With DFT-PBE, we obtain for trigonal AlBN<sub>2</sub> (#156) ((0001) biaxial strain, ε = -2%) a reciprocal of the direction-averaged inverse hole effective mass of 0.865 m₀.

With DFT-PBEsol, we obtain for cubic NaCsGeBr<sub>6</sub> (#216) (remark: doubtful: the gap is so narrow that the bands may be inverted) a reciprocal of the direction-averaged inverse hole effective mass of 1.355 m₀.

With DFT-PBE, we obtain for trigonal ZrSi<sub>2</sub>C<sub>3</sub> (#156) (in the unit cell of TiSi<sub>2</sub>C<sub>3</sub>) a reciprocal of the direction-averaged inverse hole effective mass of 1.806 m₀.

With DFT-PBE, we obtain for marcasite-type OsAs<sub>2</sub> a reciprocal of the direction-averaged inverse hole effective mass of 1.070 m₀.

With r²SCAN+D3(BJ), we obtain for monoclinic potassium bismuth titanium oxide (KBiTi<sub>2</sub>O<sub>6</sub>) (#12) a reciprocal of the direction-averaged inverse hole effective mass of 0.681 m₀.

Calculations on tetragonal strontium lead titanium oxide (SrPbTi<sub>2</sub>O<sub>6</sub>) (#107) with PBEsol+U (remark: doubtful) yield a reciprocal of the direction-averaged inverse hole effective mass of 0.899 m₀.

Calculations on rhombohedral barium strontium oxide (BaSrO<sub>2</sub>) (#166) ((0001) biaxial strain, ε = -1.5%) with WC yield a reciprocal of the direction-averaged inverse hole effective mass of 1.097 m₀, an energy relative to the unstrained structure of 4.373 meV/atom and a mean in-plane stress (negative in compression) of -2.566 GPa.

Calculations on cubic hafnium tin nitride (HfSn<sub>5</sub>N<sub>8</sub>) (#216) with DFT-PBE (remark: doubtful) yield a reciprocal of the direction-averaged inverse hole effective mass of 0.922 m₀.

With mBJ, we obtain for tetragonal Cd<sub>2</sub>TeSe (#115) ((110) biaxial strain, ε = -2.4%) a reciprocal of the direction-averaged inverse hole effective mass of 0.349 m₀.

With DFT-PBEsol, we obtain for Hf2SnGeO8 (Cmmm) (+0.75% biaxial strain in the (010) plane) a reciprocal of the direction-averaged inverse hole effective mass of 1.728 m₀, an energy relative to the unstrained structure of 2.206 meV/atom and a mean in-plane stress (negative in compression) of 4.409 GPa.

With DFT-PBE, we obtain for trigonal Al<sub>3</sub>PAsSb (#156) (at p = 6 GPa) (remark: doubtful: the gap is so narrow that the bands may be inverted) a reciprocal of the direction-averaged inverse hole effective mass of 0.260 m₀.

Calculations on β-disodium disulfide ((0001) biaxial strain, ε = +1%) with GLLB-SC (remark: doubtful) yield a reciprocal of the direction-averaged inverse hole effective mass of 1.292 m₀.